r2SCAN meta-GGA predicts that SrZn₂AlGe (I4mm, No. 107) has a cell volume per atom of 20.4 Å3/atom.